| Crystal | Symmetry | Case | Functional | γ_surf [J m⁻²] |
|---|---|---|---|---|
| Bi2Sb2Te3Se3 | R3m | (0001) surface | r2SCAN+rVV10 | 0.2 |
| SmBi | Fm-3m | (100) surface | r2SCAN+rVV10 | 0.7 |